First-principles data

| Compound | Symmetry | Case | Functional | Remark | Result | experiment |
|---|---|---|---|---|---|---|
| CuZrSi2 | P4/nmm | - | DFT-PBEsol | - | DOS near EF (about ±0.2 eV) 0.407 states/eV per atom | - |
| SnGe6Si | P3m1 | Ga substituting for Sn, 1 in 4 | GFN1-xTB (tight binding) | - | DOS near EF (about ±0.4 eV) 0.123 states/eV per atom | - |
| AlIn2P2As (010) surface | Cm | film thickness 4.1 Å | DFT-r2SCAN | - | ionisation energy 5.73 eV | - |
| C49 TiSi2 | Cmcm | (001) surface, 8.9 Å film | DFT (LDA) | doubtful: it includes the strain energy of another functional's geometry | surface formation energy 1.96 J m⁻² | - |
| YNbO4 | P21 | - | DFT-PBEsol | - | unit-cell edge length a 5.163 Å; unit cell dimension b 5.178 Å; unit-cell edge length c 5.336 Å; calculated density 5.780 g/cm³; avg. NN distance rNN 2.015 Å; interaxial angle β in the conventional cell 98.06 ° | YNbO4 (C2/c): density = 5.52 g/cm³ |
| Ag6InSn | P4/mmm | - | DFT-r2SCAN | - | DOS near EF (about ±0.4 eV) 0.310 states/eV per atom | - |
| PtTe2 (10-10) surface | P-3m1 | film thickness 7.0 Å | DFT (LDA) | - | DOS near EF (about ±0.2 eV) 0.190 states/eV per atom | - |
| ordered In0.5Ga0.5As | Amm2 | Zn_{Ga} defect (site 1 of 2), 1 in every 8 substituted | SevenNet-0+D3(BJ) (machine-learned potential) | - | substitution energy E_sub 0.23 eV | - |